Task: estimate the SG4 result for K2AuCuSe2 (C2/m, monoclinic).
Answer: bulk modulus 16 GPa